Simulation summary

## Zn₂OCN₂ (#31)
r2SCAN+rVV10 results
computed energy band gap: 2.14 eV

## Mn₃CdO₄ (#215)
r2SCAN+U results
computed energy band gap: 0.50 eV

## Na2HfS3 (C2/m)
HSE06 results
computed energy band gap: 3.04 eV

## Mo₄Li₃O₅N₃ (#36)
r2SCANh results
computed energy band gap: 1.12 eV